Computed values

We ran r2SCAN ΔSCF on r2SCAN+rVV10 geometries on a surface O atom (bonded to 2 Ti; 1.5 Å below the adsorbate-free surface's top heavy atom) beside intact adsorbed TiCl4 on hydroxylated anatase TiO2(001), with 4.7 terminal OH per nm² (coverage 0.78 per nm²) (remark: its lab check passed, but had no case like this; the real surface's full reconstruction is left out; a bond of the surface opens) and found that its core-level O 1s binding energy (from the vacuum level of the adsorbate-free surface, calibrated to one measured line) is 535.36 eV, its core-level O 1s binding-energy shift (relative to the substrate's own line) is -0.29 eV, its initial-state part of the O 1s shift (relative to the substrate's own line) is -0.33 eV and its final-state (screening) part of the O 1s shift (relative to the substrate's own line) is 0.04 eV.

When a surface O atom (bonded to H and 5 Mg; donating 2 H bonds to O; level with the adsorbate-free surface's top heavy atom) beside reacted hexafluoroacetylacetone (enol) (split into C5HF6O2 (on Mg) and H (on O)) on clean (100)-oriented MgO surface (0.71 nm⁻² coverage) is calculated with PBEsol ΔSCF on r2SCAN+rVV10 geometries (remark: its lab check passed, but had no case like this; other products may be lower), the core-level O 1s binding energy (from the vacuum level of the adsorbate-free surface, calibrated to one measured line) is 536.38 eV and the core-level O 1s binding-energy shift (relative to the substrate's own line) is 2.34 eV.

When an O atom (in C11H10Co2O5; bonded to C) of the adsorbed product of the step CCTBA → CO* + C11H10Co2O5* (CCTBA dissociates at its Co-C bond) on clean Mo(110) (0.89 nm⁻² coverage) is calculated with r2SCAN ΔSCF on r2SCAN+rVV10 geometries (remark: its lab check passed, but had no case like this; the product may have lower forms; a charge-transfer final state, so the main line may lie higher), the core-level O 1s binding energy (from the Fermi level, calibrated to one measured line) is 532.73 eV.

We ran r2SCAN ΔSCF on r2SCAN+rVV10 geometries on a surface O atom (bonded to Si, and to P of the adsorbate; 0.4 Å below the adsorbate-free surface's top heavy atom; one of 2 alike) beside the adsorbed product of the step O-H* + O-PCl2* → (O)2PCl* + HCl (earlier: PCl3 binds at O-H and loses Cl as HCl) on amorphous SiO<sub>2</sub> with a surface OH density of 4.1 nm⁻² (0.69 nm⁻² coverage) (remark: its lab check passed, but had no case like this; one small patch, and a learned potential made the glass; the surface is metastable, as it has a lower form; the product may have lower forms) and found that its core-level O 1s binding energy (from the vacuum level of the adsorbate-free surface, calibrated to one measured line) is 538.65 eV, its core-level O 1s binding-energy shift (relative to the substrate's own line) is 0.44 eV, its initial-state part of the O 1s shift (relative to the substrate's own line) is 0.63 eV and its final-state (screening) part of the O 1s shift (relative to the substrate's own line) is -0.19 eV.